DFT results

## the aqueous oxidation of the Si-Sb bond of SiH2(OH)-SbH2 (a cluster model of antimony-doped silicon) by H2O2, 3 further explicit waters, etchant at 1 mol/L, multistep oxidation
PBE0-D3(BJ)/SMD//B3LYP-D4 results
remark: this method missed its lab check; the change with temperature is unreliable
per-bond log10 TST rate (rate in s⁻¹) for 1 M etchant at T = 80 °C: -0.3

## reaction Sn(OH)3-OSn(OH)2CH3 + H3PO4 (aqueous Sn–O cleavage, tin-oxo resist cluster model), pathway with the entering group first bound to the metal, at 1 M etchant with 3 more explicit waters
ωB97M-V/C-PCM//B3LYP-D4 results
remark: this method missed its lab check; the change with temperature is unreliable; rough, as its top isn't a saddle; the metal has fewer neighbors than in many solids, so may react far more easily than its film; the metal may hold too few waters; ωB97M-V's barriers on metals are below measured ones; forms with a further bridge, which can be much lower, were left out
per-bond log10 TST rate (rate in s⁻¹) for 1 M etchant at T = 80 °C: 4.1
per-bond log10 TST rate (rate in s⁻¹) for 1 M etchant at T = 160 °C: 5.7

## breaking of the Si–O bond by an aqueous HF2⁻ ion in a Si(NHSiH3)2(OH)-OSiH3 cluster representing silicon oxynitride, 3 additional explicit water molecules, 1 M etchant, associative mechanism
PBE0-D3(BJ)/SMD//B3LYP-D4 results
remark: this method missed its lab check; the change with temperature is unreliable
per-bond log10 TST rate (rate in s⁻¹) for 1 M etchant at T = 80 °C: 3.2

## P–O cleavage reaction of PH(O)(OCH2CH3)-OCH2CH3 with OH⁻ (solvent: water), 3 additional explicit water molecules, 1 M etchant, associative mechanism
ωB97M-V/C-PCM//B3LYP-D4 results
remark: this method missed its lab check; the change with temperature is unreliable
per-bond log10 TST rate (rate in s⁻¹) for 1 M etchant at T = 80 °C: 1.5